With r2SCAN + Landauer transport, we obtain for Ag at the [1-10]-tilt Σ3 (112) coherent twin boundary in body-centered cubic W (substituting for W, 2.71 solute atoms per nm²) (remark: this method missed its lab check on pure metals' clean boundaries; may not be converged) a specific resistance added to the clean boundary's of 0.33 fΩ m², a specific resistance of 1.33 fΩ m², a mean electron reflection probability of 52.6 % and a Landauer conductance per area of 0.3968 ×10¹⁵ S/m². With PBEsol + Landauer transport, we obtain for Sn at the Σ5 (001) twist grain boundary in fcc Ir (substituting for Ir, 1.35 solute atoms per nm²) (remark: the same calculation in r2SCAN missed its lab check on pure metals' clean boundaries; may not be converged) a specific resistance added to the clean boundary's of 0.126 fΩ m², a specific resistance of 0.726 fΩ m², a mean electron reflection probability of 59.7 % and a Landauer conductance per area of 0.8223 ×10¹⁵ S/m². With r2SCAN + Landauer transport, we obtain for the Σ7(321)[-111] symmetric tilt GB of CsCl-type RuAl with P replacing Al (3.0 solute atoms per nm²) (remark: this method missed its lab check on pure metals' clean boundaries; may not be converged) a specific resistance added to the clean boundary's of -0.090 fΩ m², a specific resistance of 1.03 fΩ m², a mean electron reflection probability of 58.4 % and a Landauer conductance per area of 0.5691 ×10¹⁵ S/m². Calculations on the Σ9 (221) symmetric tilt grain boundary about the [1-10] axis in CsCl-type NiAl with Mg in place of Ni (1.35 solute atoms per nm²) with LAK + Landauer transport (remark: the same calculation in r2SCAN missed its lab check on pure metals' clean boundaries; a lower structure may exist; may not be converged) yield a specific resistance added to the clean boundary's of -0.060 fΩ m², a specific resistance of 1.12 fΩ m², a mean electron reflection probability of 54.3 % and a Landauer conductance per area of 0.4841 ×10¹⁵ S/m². Calculations on Zn at the Σ3(111)[1-10] coherent twin boundary in fcc Rh (substituting for Rh, 5.33 solute atoms per nm²) with r2SCAN + Landauer transport (remark: this method missed its lab check on pure metals' clean boundaries; may not be converged) yield a specific resistance added to the clean boundary's of 0.321 fΩ m², a specific resistance of 0.394 fΩ m², a mean electron reflection probability of 46.7 % and a Landauer conductance per area of 1.183 ×10¹⁵ S/m².